DFT results

reaction SiH3Cl* → SiH3* + Cl* on Si-terminated PtSi(011) (axes b < a < c) precovered with 3.8 CH3 per nm², simulation cell of 1.58 nm² in the surface plane | optB88-vdW//rev-vdW-DF2 (remark: the same calculation in rev-vdW-DF2 missed its lab check on clean surfaces' barriers) | forward activation barrier from the adsorbed reactant: 0.60 eV | reverse reaction barrier with respect to separately adsorbed products: 1.92 eV | transition-state energy relative to the gas-phase reactant: 0.14 eV | difference in gas-referenced transition-state energy between the covered and clean surfaces (covered − clean): 0.03 eV
splitting of surface-bound SiF₂ into surface-bound SiF and one fluorine adatom on the molybdenum/silicon-terminated (110) face of tetragonal MoSi₂ | rev-vdW-DF2 (remark: this method missed its lab check) | forward activation barrier from the adsorbed reactant: 0.90 eV | transition-state energy relative to the gas-phase reactant: -1.22 eV
elementary step AlF₂I* + * → AlF₂* + I* on NiAl(100) with Al termination | r2SCAN+rVV10//rev-vdW-DF2 (remark: the same calculation in rev-vdW-DF2 missed its lab check) | forward activation barrier from the adsorbed reactant: 0.14 eV | transition-state energy relative to the gas-phase reactant: -3.02 eV
elementary step NiI₂* + * → NiI* + I* on Ni₂Al₃(10-11) with Al termination | optB88-vdW//rev-vdW-DF2 (remark: the same calculation in rev-vdW-DF2 missed its lab check) | forward activation barrier from the adsorbed reactant: 0.06 eV
the reaction SiH(CH3)3* → SiH(CH3)2* + CH3* on Ru(0001) precovered with 5.9 CH3 per nm², 1.02 nm² cell | rev-vdW-DF2 (remark: this method missed its lab check on clean surfaces' barriers; an adsorbed state may be short-lived; only an estimate, as no saddle converged) | forward activation barrier from the adsorbed reactant: 0.63 eV
CH₃CH(CH₃)NCHCNCH(CH₃)CH₃* dissociation to CH₃CH(CH₃)NCHCNC(CH₃)CH₃* + H* on the CoSi₂(110) surface exposing both Co and Si | RPBE//rev-vdW-DF2 | forward activation barrier from the adsorbed reactant: 1.29 eV
reaction Ti(C6H6)* → Ti(cyclo[CCHCHCHCHCH])* + H* on Si/Ti-terminated Ti5Si3(0001) | RPBE//rev-vdW-DF2 (remark: the program warned about an electronic state) | forward activation barrier from the adsorbed reactant: 0.56 eV
scission of surface-bound Hf(NH)Br₃ into surface-bound HfBr₃ and NH on the Hf/N termination of HfN(100) | RPBE//rev-vdW-DF2 (remark: only an estimate, as no saddle converged) | forward activation barrier from the adsorbed reactant: 2.44 eV
HCHO* → CH₂* + O* on Mo(110) already carrying 6.2 × 10¹⁴ I adatoms/cm², simulation cell of 1.12 nm² in the surface plane | optB88-vdW//rev-vdW-DF2 (remark: the same calculation in rev-vdW-DF2 missed its lab check on clean surfaces' barriers) | forward activation barrier from the adsorbed reactant: 0.37 eV | reverse reaction barrier with respect to separately adsorbed products: 2.09 eV | difference in gas-referenced transition-state energy between the covered and clean surfaces (covered − clean): 0.89 eV
Ir(acac)(CO)₂(ads) → Ir(CH₃C(O)CC(CH₃)O)(CO)₂(ads) + H(ads) on Ir(211) at a preadsorbed B coverage of 2.2 nm⁻², 1.82 nm² cell, acac: acetylacetonate | optB88-vdW//rev-vdW-DF2 (remark: the same calculation in rev-vdW-DF2 missed its lab check on clean surfaces' barriers) | forward activation barrier from the adsorbed reactant: 1.15 eV | transition-state energy relative to the gas-phase reactant: -2.39 eV
HBr* → Br* + H* on Al₃Sc(111) (Al/Sc-terminated) with 8.6 Br/nm² preadsorbed, simulation cell of 1.16 nm² in the surface plane | r2SCAN+rVV10//rev-vdW-DF2 (remark: the same calculation in rev-vdW-DF2 missed its lab check on clean surfaces' barriers; the barrier may be too low, as DFT didn't follow the whole path) | forward activation barrier from the adsorbed reactant: 0.68 eV | reverse reaction barrier with respect to separately adsorbed products: 1.44 eV | transition-state energy relative to the gas-phase reactant: 0.45 eV
CF₂* dissociation to CF* + F* at the (111) surface of platinum | rev-vdW-DF2 (remark: this method missed its lab check) | forward activation barrier from the adsorbed reactant: 0.77 eV
CH₂CCH* → CH₂CC* + H* step on the (101) face of Al/Cu-terminated θ-CuAl₂ | optB88-vdW//rev-vdW-DF2 (remark: the same calculation in rev-vdW-DF2 missed its lab check) | forward activation barrier from the adsorbed reactant: 1.61 eV
reaction TaH(NH3)Cp2* → TaHCp2* + NH3* on N-terminated ε-TaN(10-11) | r2SCAN+rVV10//rev-vdW-DF2 (remark: the same calculation in rev-vdW-DF2 missed its lab check; an adsorbate's ring lies on the surface, and has nearly left its metal; the barrier may be far too high, as the path may not begin at the reactant's lowest pose) | forward activation barrier from the adsorbed reactant: 0.85 eV
H₂* → 2 H* on the (110) facet of Al₃Ti, Al-terminated and precovered with 8.6 I per nm², simulation cell of 1.4 nm² in the surface plane | r2SCAN+rVV10//rev-vdW-DF2 (remark: the same calculation in rev-vdW-DF2 missed its lab check on clean surfaces' barriers; the surface itself rearranges; the layer rearranges into a lower form than its reference; the layer has a lower arrangement that the search missed; counts from the reactant's rearranged layer; the top may be too high, as its layer is in a higher form than the reactant's; the search may have missed a lower arrangement of the layer; may include a further rebuilding of the surface; a lower path may have been missed; DFT didn't follow the whole path) | forward activation barrier from the adsorbed reactant: 1.33 eV
reaction Mo((CH3)3CN)(N(CH3)2)2* → Mo((CH3)3CN)(N(CH3)2)* + N(CH3)2* on Mo/N-terminated β-Mo2N(001) | RPBE//rev-vdW-DF2 (remark: the program warned about an electronic state; only an estimate, as no saddle converged) | forward activation barrier from the adsorbed reactant: 0.32 eV
the reaction SiIN(C(CH3)(NCH(CH3)2))(CH(CH3)2)* → iPr-amd* + SiI* on Ni/Si-terminated NiSi(010) (axes b < a < c), iPr-amd: N,N'-diisopropylacetamidinate | rev-vdW-DF2 (remark: this method missed its lab check; the surface itself rearranges; only an estimate, as no saddle converged) | forward activation barrier from the adsorbed reactant: 0.12 eV
adsorbed SiH₄ → adsorbed SiH₃ + adsorbed H on Co/Si-terminated CoSi(100) bearing 0.6 iPr-dad ligands per nm², 1.56 nm² cell, iPr-dad: 1,4-diisopropyl-1,4-diazabutadiene | r2SCAN+rVV10//rev-vdW-DF2 (remark: the same calculation in rev-vdW-DF2 missed its lab check on clean surfaces' barriers; the energy of spin polarization is rev-vdW-DF2's; an adsorbed state may be short-lived; the saddle has no imaginary mode on a rigid slab; the saddle is mainly another motion than the bond's breaking; the slab's lower magnetic state isn't used) | forward activation barrier from the adsorbed reactant: 0.12 eV
reaction Cu(hfac)2* → Cu(hfac)* + hfac* on Al/Cu-terminated η2-CuAl(001) (axes b < c < a), hfac: hexafluoroacetylacetonate | rev-vdW-DF2 (remark: this method missed its lab check; it probably has a faster way to split; an earlier saddle may be higher) | forward activation barrier from the adsorbed reactant: 0.28 eV | transition-state energy relative to the gas-phase reactant: -4.95 eV
reaction Si₃H₈* → SiH₃SiH₂* + SiH₃* on Si-terminated TaSi₂(10-12) precovered with 7.9 CH₃ per nm², simulation cell of 1.53 nm² in the surface plane | rev-vdW-DF2 (remark: this method missed its lab check on clean surfaces' barriers; the surface itself rearranges; the layer rearranges into a lower form than its reference; an adsorbed state may be short-lived; it may split as it lands; the layer has a lower arrangement that the search missed; counts from the reactant's rearranged layer; the top may be too high, as its layer is in a higher form than the reactant's; further bonds break past the saddle) | forward activation barrier from the adsorbed reactant: 1.05 eV
surface reaction SiF₃N(CH₃)₂_ads → N(CH₃)₂_ads + SiF₃_ads on Mo₅Si₃(110), Si termination | r2SCAN+rVV10//rev-vdW-DF2 (remark: the same calculation in rev-vdW-DF2 missed its lab check; DFT didn't follow the whole path) | forward activation barrier from the adsorbed reactant: 0.30 eV | transition-state energy relative to the gas-phase reactant: -0.21 eV
reaction Ru(tmm)(CO)3* → Ru(CO)3* + tmm* on Al-terminated RuAl(100) precovered with 14.9 Al per nm², 1.61 nm² cell, tmm: trimethylenemethane | RPBE//rev-vdW-DF2 (remark: the surface itself rearranges; an adsorbed state may be short-lived; the barrier may be far too high, as the path may not begin at the reactant's lowest pose; the layer is metastable; the path may rise further; only an estimate, as no saddle converged; the reactant is unbound in this method, so this means little) | forward activation barrier from the adsorbed reactant: 0.71 eV
CH₃CH₂I* → C₂H₅* + I* on Cp-precovered Rh(111) (1.9 Cp/nm²), simulation cell of 1.57 nm² in the surface plane | r2SCAN+rVV10//rev-vdW-DF2 (remark: the same calculation in rev-vdW-DF2 missed its lab check on clean surfaces' barriers; the slab's lower magnetic state isn't used) | forward activation barrier from the adsorbed reactant: 0.38 eV | reverse reaction barrier with respect to separately adsorbed products: 1.87 eV
the reaction HCl* → Cl* + H* on Si-terminated NiSi2(111) precovered with 5.2 Cl per nm², 1.15 nm² cell | optB88-vdW//rev-vdW-DF2 (remark: the same calculation in rev-vdW-DF2 missed its lab check on clean surfaces' barriers) | forward activation barrier from the adsorbed reactant: 0.46 eV | reverse reaction barrier with respect to separately adsorbed products: 1.38 eV | difference in gas-referenced transition-state energy between the covered and clean surfaces (covered − clean): 0.04 eV